Q: What does HSE give for interstitial vanadium diffusion in AlAs (zinc-blende, doubly positive, unpaired electrons: 3)?
A: The migration barrier (in all three dimensions) is 1.80 eV.

Task: estimate the HSE06 on a learned potential's paths result for copper vacancy migration in Cu2GeMgSe4 (I-42m) (ion charge: 1, path: the easiest).
Answer: migration barrier 0.97 eV

Task: estimate the HSE06 on a learned potential's paths result for strontium vacancy migration in Nb4O15Sr5 (P-3c1) (ion charge: 2, path: the easiest).
Answer: migration barrier 0.50 eV

Q: What does HSE give for Si migration by the interstitial mechanism in YOF (R-3m) (rhombohedral, charge 0) (remark: In r2SCAN a form with the displaced host atom further from the guest, or the host further rearranged, lies up to 0.4 eV below the lowest compact form; In r2SCAN the search met a form with two or more host atoms on other elements' sites, 1.7 eV under the path's top)?
A: The migration barrier (within the (0 0 1) plane) is 0.98 eV.

Q: What does RPA+ on HSE06's orbitals give for oxygen vacancy migration in O3Y2 (bixbyite, doubly positive) (remark: not checked against measurements)?
A: The migration barrier (one hop, over the third shortest distance, 3.12 Å) is 0.55 eV.

Task: estimate the HSE result for interstitial germanium (Ge_i) diffusion in Al5O12Y3 (Ia-3d) (garnet, doubly positive).
Answer: migration barrier (along [1 1 -1]) 0.91 eV

Task: estimate the HSE result for interstitial helium (He_i) diffusion in N2OSi2 (orthorhombic, net charge 0) (remark: this method missed its lab check).
Answer: migration barrier (along [0 0 1]) 0.23 eV

Task: estimate the r²SCAN result for interstitial hydrogen (H_i) diffusion in AsGa (zinc-blende, singly negative).
Answer: migration barrier (in all three dimensions) 0.97 eV

Task: estimate the r2SCAN on a learned potential's paths result for interstitial silicon (Si_i) diffusion in CoNi3Si8 (Pm-3m) (path: the easiest).
Answer: migration barrier 1.02 eV

Q: What does HSE06 on a learned potential's paths give for O migration by the interstitial mechanism in Bi2CuO4 (P4/ncc) (charge: -2, path: the easiest)?
A: The migration barrier is 1.01 eV.

Q: What does r²SCAN give for migration of the Si_Co–V_Co pair in Co (P6_3/mmc) (hcp) (remark: In r2SCAN this host's supercell distorts by itself, as its close-packed layers shift by about 0.02 Å into pairs, which gains about 0.3 eV)?
A: The migration barrier (within the (0 0 1) plane) is 0.75 eV, the top of the highest hop in which the guest moves is 0.75 eV, the upper bound on the migration barrier (in all three dimensions) is 0.81 eV and the activation energy of diffusion is 2.45 eV.

Task: estimate the r2SCAN on a learned potential's paths result for Ca migration by the vacancy mechanism in CaScO(BO3) (Pnma) (charge: 2, path: the easiest).
Answer: migration barrier 1.57 eV